A recoil event initiated on the gallium sublattice of gallium antimonide (F-43m) (4-fold coordinated by Sb, 144-atom simulation cell at 0 K) was studied in r2SCAN molecular dynamics (remark: not checked against measurements), where its mean threshold displacement energy (for any lasting damage, over 6 random directions) equals 11.9 eV, its lowest threshold displacement energy (for any lasting damage, of 10 directions tried) equals 6.04 eV, its mean threshold displacement energy (for a Frenkel pair, not necessarily of the struck atom, over 6 random directions) equals 12.2 eV and its lowest threshold displacement energy (for a Frenkel pair, not necessarily of the struck atom, of 10 directions tried) equals 6.04 eV.